Within vdW-DF-cx, orthorhombic Os₃Cr (space group Pmmn) is found to have a density of states within about 0.2 eV of the Fermi level of 0.794 states/eV per atom.